{"formula": "AcMg3N3", "sg": "P63/mmc", "xc": "r2SCAN", "formation energy [eV per atom]": -0.91}